Computed values

crystal & symmetry & system & method & remark & result & measured \\
\hline
YAu$_2$Ga$_2$ & P4/nmm & - & PBEsol & - & N(E) within ~0.2 eV of E$_F$ 0.483 states/eV per atom & - \\
Pu$_2$Pt$_2$Ga & P4/mbm & - & PBEsol & not the ground state & density 15.37 g/cm3; average nearest-neighbor distance 2.784 Å; unit cell dimension a 7.285 Å; c-axis lattice parameter 3.860 Å; ⟨d$_{NN}$⟩ (Ga site, 4-fold coordination) 2.837 Å & - \\
AlMo5W3 & Imm2 & - & EAM (force field) & - & arithmetic mean of the Voigt and Reuss shear moduli 110.6 GPa; polycrystalline Young's modulus (Hill) 290.8 GPa; isotropic Poisson ratio (VRH) 0.314; longitudinal sound speed in the polycrystalline material 5.778 km s⁻¹; transverse acoustic velocity v$_T$ in polycrystalline form 3.006 km s⁻¹; Θ$_D$ (elastic) 397.9 K & - \\
HgCd4S3Se2 & Imm2 & on the lattice of HgZn4S3Se2 & SCAN & - & calculated band gap 1.16 eV & - \\
Pt$_7$Co & Fm-3m & keeping the Ru$_7$Co lattice & PBEsol+SOC & - & N(E) within ~0.2 eV of E$_F$ 1.313 states/eV per atom; maximum spin magnetic moment on a single atom 1.821 μB; largest absolute orbital contribution to an atom's magnetic moment 0.032 μB & - \\
CuPTe₃ & P4₂/mnm, no. 136 & -1.5% (001) biaxial strain & PBEsol & - & N(E) within ~0.4 eV of E$_F$ 0.462 states/eV per atom & - \\
Mo$_2$Ag$_3$Co$_3$ & Amm2 & - & WC & - & net magnetization 0.03 Bohr magnetons per atom & - \\
Mg$_2$SnHg$_2$S$_5$ & R3m & - & MACE-MPA-0 (machine-learned potential) & - & E$_{form}$ -0.61 eV/atom & - \\
36H-SiC & P3m1 & -0.75% biaxial strain in the (0001) plane & GFN1-xTB (tight binding) & - & effective mass of electrons 0.75 m_0 & unstrained SiC (alpha, wurtzite, P63mc): electron mass = 0.6 m_e (300 K) \\
PN2Cl5 & P1 & - & r2SCAN+D4 & - & calculated minimum direct band gap 3.415 eV & - \\
Zr$_2$Sn$_3$Se$_{10}$ & C2/m & - & LDA & - & N(E) within ~0.4 eV of E$_F$ 0.169 states/eV per atom & - \\
Sr2S3 & P-1 & - & optB88-vdW & doubtful & effective mass of electrons 0.44 m_0 & - \\